Calculated properties

| Formula | Space group | System | Theory | Remark | Result |
|---|---|---|---|---|---|
| Cd2MnSiO6 | Fm-3m | - | DFT-LDA | not the ground state | magnetic moment per atom 0.30 Bohr magnetons per atom |
| LaAlGe | I41md | -0.75% uniaxial strain along [110] | RPBE+D3 | doubtful | mean density of states in a window of roughly ±0.2 eV centred on E_F 0.226 states/eV per atom |